Computed values

Crystal & Theory & Remark & Distance to the nearest Ru atom (at its lowest site) [Å] & Height above the clean surface's outermost atom (at its lowest site) [Å] & Bader charge (at its lowest site) [e] & Magnitude of its Hirshfeld spin moment (at its lowest site) [μB] \\
\hline
single Cu adatom on Ru(0001) with Zn in a quarter of its top layer & DFT-PBEsol & the added element's arrangement is assumed & 2.51 & 1.72 & 0.04 & 0.00 \\